Simulation summary

When substitutional P on the Ge site at the (111) extrinsic stacking fault in germanium (Ge) in Fd-3m, #227 (charge 0, with its carrier, as in a heavily doped crystal, relative to its site in the bulk) is calculated with r2SCAN (VASP) (remark: not checked against measurements), the E_site at d = 1.2 Å from the fault center (cubic layer) is -0.009 eV, the E_site at d = 2.0 Å from the fault center (hexagonal layer) is -0.013 eV, the E_site at d = 4.5 Å from the fault center (hexagonal layer) is -0.025 eV, the E_site at d = 5.3 Å from the fault center (cubic layer) is -0.031 eV and the E_site at d = 8.6 Å from the fault center (cubic layer) is 0.001 eV. We ran PBEsol on rescaled r2SCAN geometries (VASP) on interstitial N at the intrinsic stacking fault on (111) in Al in Fm-3m (relative to its lowest site in the bulk) (remark: not checked against measurements) and found that its E_site at d = 0.8 Å from the fault center (next to 4 Al) is -0.040 eV. We ran PBEsol on rescaled r2SCAN geometries (VASP) on Ge_Ga at the (111) intrinsic stacking fault in gallium monophosphide (GaP) in F-43m, #216 (charge +1, relative to its site in the bulk on the polar fault's lower-energy side) (remark: not checked against measurements; uncertain by about 0.005 eV from the potential step across the fault) and found that its E_seg (hexagonal stacking, 0.4 Å from the fault midplane toward the cation face) is 0.000 eV, its segregation energy E_seg (negative if favourable) in locally hexagonal stacking, 2.8 Å from the fault centre on the anion-face side is 0.005 eV and its site energy at 3.6 Å from the fault center toward the cation face (cubic stacking) is -0.003 eV. We ran PBEsol on rescaled r2SCAN geometries (VASP) on substitutional N on the Si site at the (111) extrinsic stacking fault in elemental silicon (Si) in Fd-3m, #227 (charge +1, relative to its site in the bulk) (remark: not checked against measurements) and found that its E_site at d = 1.2 Å from the fault center (cubic layer) is 0.039 eV, its E_site at d = 2.0 Å from the fault center (hexagonal layer) is 0.011 eV and its E_site at d = 5.1 Å from the fault center (cubic layer) is -0.001 eV. When sulfur occupying the carbon site at a fault with the (4,1) stacking sequence on the (0001) plane of carborundum (SiC) in P63mc, #186 (4H polytype, Zhdanov numbers counted towards the Si face, charge 0, relative to its hexagonal site in the bulk) is calculated with r2SCAN (VASP) (remark: not checked against measurements; the charge may not stay on the guest; a lower structure may be missing), the relative defect energy ΔE at a cubic (k) site 0.3 Å from the fault mid-plane towards the anion-polar face is -0.609 eV, the site energy at 2.2 Å from the fault center toward the cation face (cubic stacking) is -0.263 eV, the relative defect energy ΔE at a cubic (k) site 2.8 Å from the fault mid-plane towards the anion-polar face is -0.615 eV, the E_seg (hexagonal stacking, 4.7 Å from the fault midplane toward the cation face) is -0.094 eV and the site energy at 9.8 Å from the fault center toward the cation face (cubic stacking) is 0.069 eV. When substitutional O on the As site at the (111) extrinsic stacking fault in gallium monoarsenide (GaAs) in F-43m, #216 (charge +1, relative to its site in the bulk on the polar fault's lower-energy side) is calculated with r2SCAN (VASP) (remark: not checked against measurements; uncertain by about 0.005 eV from the potential step across the fault), the site energy at 1.2 Å from the fault center toward the cation face (cubic stacking) is 0.021 eV, the segregation energy E_seg (negative if favourable) in locally hexagonal stacking, 2.0 Å from the fault centre on the anion-face side is -0.049 eV, the E_seg (hexagonal stacking, 4.5 Å from the fault midplane toward the cation face) is -0.048 eV, the relative defect energy ΔE at a cubic (k) site 5.3 Å from the fault mid-plane towards the anion-polar face is 0.011 eV and the relative defect energy ΔE at a cubic (k) site 8.6 Å from the fault mid-plane towards the anion-polar face is 0.002 eV.